{"formula": "trigonal Mo₃MnAl₂C₂", "sg": "P3m1", "xc": "HSE", "DOS near EF (about ±0.2 eV) [states/eV per atom]": 0.312, "spin polarization around the Fermi energy [%]": 15.72, "largest atomic spin magnetic moment [μ_B]": 2.809}
{"formula": "tetragonal Sc₅ZrAu₄", "sg": "P4/mmm", "xc": "HISS", "DOS near EF (about ±0.2 eV) [states/eV per atom]": 0.535}
{"formula": "tetragonal Ti₃Ge₂", "sg": "P4/mbm", "xc": "WC", "DOS near EF (about ±0.2 eV) [states/eV per atom]": 0.884}
{"formula": "NbRh5In4", "sg": "P4/mmm", "case": "(101) surface, 11.9 Å film", "xc": "r²SCAN", "DOS near EF (about ±0.2 eV) [states/eV per atom]": 0.523}
{"formula": "(110) cubic MgPtCuIn surface", "sg": "F4̄3m", "case": "t_film = 11.2 Å", "xc": "LDA", "DOS near EF (about ±0.2 eV) [states/eV per atom]": 0.364}
{"formula": "(100) tetragonal Mo₂RhNi surface", "sg": "I4/mmm", "case": "t_film = 7.5 Å", "xc": "r²SCAN", "DOS near EF (about ±0.2 eV) [states/eV per atom]": 0.869}
{"formula": "(112̄0) hexagonal LaIrZn surface", "sg": "P6̄m2", "case": "t_film = 6.5 Å", "xc": "HSEsol", "DOS near EF (about ±0.2 eV) [states/eV per atom]": 0.357}
{"formula": "TaNiSi", "sg": "R-3m", "xc": "HSE", "DOS near EF (about ±0.2 eV) [states/eV per atom]": 0.392}
{"formula": "(100) orthorhombic Sc₂Si₃ surface", "sg": "Fdd2", "case": "t_film = 4.5 Å", "xc": "r²SCAN", "DOS near EF (about ±0.2 eV) [states/eV per atom]": 0.658}
{"formula": "(112̄0) trigonal Ta₃MoGa₂C₂ surface", "sg": "P3m1", "case": "t_film = 7.7 Å", "xc": "vdW-DF3-opt1", "DOS near EF (about ±0.2 eV) [states/eV per atom]": 0.654}
{"formula": "GdCu", "case": "(110) slab, around 12 Å in thickness", "xc": "r²SCAN", "DOS near EF (about ±0.2 eV) [states/eV per atom]": 0.929, "spin polarization around the Fermi energy [%]": 17.71, "largest atomic spin magnetic moment [μ_B]": 7.337}
{"formula": "(001) tetragonal TiPd₈ surface", "sg": "I4/mmm", "case": "t_film = 3.9 Å", "xc": "GGA-PBEsol", "remark": "doubtful", "DOS near EF (about ±0.2 eV) [states/eV per atom]": 1.105}
{"formula": "DyAl", "case": "(110) slab, ~10 Å thick, outermost Dy replaced by Lu", "xc": "GGA-PBEsol", "DOS near EF (about ±0.2 eV) [states/eV per atom]": 2.299, "spin polarization around the Fermi energy [%]": -79.63, "largest atomic spin magnetic moment [μ_B]": 4.681}
{"formula": "ScPtAgZn", "case": "(110) slab, around 9 Å in thickness", "xc": "GGA-PBEsol", "remark": "doubtful", "DOS near EF (about ±0.2 eV) [states/eV per atom]": 0.480}
{"formula": "Hf2TaSe6", "sg": "R-3", "case": "sheet, 3 layers", "xc": "vdW-DF-C09", "DOS near EF (about ±0.2 eV) [states/eV per atom]": 0.428}
{"formula": "(110) orthorhombic La₂Rh₂Ga surface", "sg": "Cmce", "case": "t_film = 10.1 Å", "xc": "r²SCAN", "DOS near EF (about ±0.2 eV) [states/eV per atom]": 0.857}
{"formula": "monoclinic tungsten diphosphide (WP₂)", "sg": "C2/m", "xc": "HSE", "DOS near EF (about ±0.2 eV) [states/eV per atom]": 0.189}
{"formula": "orthorhombic KNi₂Sb₂P₂", "sg": "Immm", "xc": "r²SCAN", "DOS near EF (about ±0.2 eV) [states/eV per atom]": 0.409}
{"formula": "La2PtPd", "sg": "R-3m", "case": "(11-20) surface, 4.2 Å film", "xc": "HISS", "DOS near EF (about ±0.2 eV) [states/eV per atom]": 0.789}
{"formula": "(110) orthorhombic Ca₂Au₃Al₄Si₂ surface", "sg": "Cmmm", "case": "t_film = 12.2 Å", "xc": "LDA", "remark": "doubtful", "DOS near EF (about ±0.2 eV) [states/eV per atom]": 0.390}
{"formula": "(100) tetragonal ZrInTe surface", "sg": "I4/mmm", "case": "t_film = 4.0 Å", "xc": "r²SCAN+SOC", "DOS near EF (about ±0.2 eV) [states/eV per atom]": 1.062}
{"formula": "(010) orthorhombic LaIrAl surface", "sg": "Pnma", "case": "t_film = 4.2 Å", "xc": "GGA-PBEsol", "DOS near EF (about ±0.2 eV) [states/eV per atom]": 0.649}
{"formula": "tetragonal Ir₃PtGa₄", "sg": "P4/mmm", "xc": "r²SCAN+SOC", "DOS near EF (about ±0.2 eV) [states/eV per atom]": 0.214}
{"formula": "DyNi2Si2", "sg": "I4/mmm", "xc": "GGA-PBEsol", "remark": "doubtful", "DOS near EF (about ±0.2 eV) [states/eV per atom]": 1.602, "spin polarization around the Fermi energy [%]": -61.30}
{"formula": "UMn4P2", "sg": "P42/mnm", "case": "(001) surface, 8.9 Å film", "xc": "LDA", "remark": "doubtful", "DOS near EF (about ±0.2 eV) [states/eV per atom]": 1.688}
{"formula": "(110) tetragonal La₅Ag₃ surface", "sg": "P4/mmm", "case": "t_film = 13.3 Å", "xc": "HSE", "DOS near EF (about ±0.2 eV) [states/eV per atom]": 0.835}
{"formula": "(100) tetragonal Ir₃Rh surface", "sg": "I4/mmm", "case": "t_film = 3.8 Å", "xc": "r²SCAN+rVV10", "DOS near EF (about ±0.2 eV) [states/eV per atom]": 1.847}
{"formula": "(112̄0) rhombohedral BaNiCu₂ surface", "sg": "R3̄m", "case": "t_film = 6.2 Å", "xc": "vdW-DF3-opt1", "DOS near EF (about ±0.2 eV) [states/eV per atom]": 0.715}
{"formula": "Ba2As", "sg": "I4/mmm", "case": "(100) surface, 9.8 Å film", "xc": "r²SCAN", "DOS near EF (about ±0.2 eV) [states/eV per atom]": 0.643}
{"formula": "tetragonal rubidium tetrachlorochromate(II) (Rb₂CrCl₄)", "sg": "I4/mmm", "case": "(100)-oriented surface, t_film = 9.9 Å", "xc": "PBEsol+U", "DOS near EF (about ±0.2 eV) [states/eV per atom]": 0.097, "spin polarization around the Fermi energy [%]": 100, "largest atomic spin magnetic moment [μ_B]": 3.904}
{"formula": "(001) tetragonal CaPd₄Ge₂ surface", "sg": "P4₂/mnm", "case": "t_film = 7.7 Å", "xc": "HSE", "DOS near EF (about ±0.2 eV) [states/eV per atom]": 0.310}
{"formula": "SrCa₄Mg", "case": "(110) slab, film thickness ~8 Å, plane indexed on the ordered lattice, Ba replacing the outermost Ca atoms", "xc": "AM05", "DOS near EF (about ±0.2 eV) [states/eV per atom]": 1.376}